higher manganese silicide Mn₄Si₇, -0.8% uniaxial strain along [001]
functional: TM
hole mass (harmonic mean over directions): 1.930 m_e
energy relative to the unstrained cell: 0.896 meV/atom
uniaxial stress, positive in tension: -3.123 GPa

HgCa₂O₃ (Immm)
functional: r²SCAN+D3(BJ)
remark: doubtful
hole mass (harmonic mean over directions): 1.067 m_e